DFT results

DFT (PBEsol) gives MgScCo₂Ni₂ [Imm2, orthorhombic] an electronic DOS in a window of about ±0.4 eV centered on the Fermi energy of 1.048 states/eV per atom, a degree of spin polarisation around E_F of -34.77 %, a polycrystalline shear modulus in the Voigt-Reuss-Hill approximation of 75.20 GPa, a Hill Young's modulus E_H of 193.2 GPa, a max. Γ phonon freq. (computed cell) of 350.1 cm-1 and a highest spin moment of any atom of 1.023 Bohr magnetons.

optB88-vdW predicts that WRu₃AlGa [I4/mmm, tetragonal] has an electronic DOS in a window of about ±0.4 eV centered on the Fermi energy of 0.547 states/eV per atom.

SOGGA gives Y₃Lu₃Ru₄In₂ [I4/mmm, tetragonal] an electronic DOS in a window of about ±0.4 eV centered on the Fermi energy of 0.524 states/eV per atom.

DFT (PBEsol) predicts that Mg8Cu2AlZn [P422] (+1% uniaxial strain along [001]) has an electronic DOS in a window of about ±0.4 eV centered on the Fermi energy of 0.365 states/eV per atom, a total energy per atom referenced to zero strain of 0.442 meV/atom and a uniaxial stress (+ tensile, − compressive) of 0.888 GPa.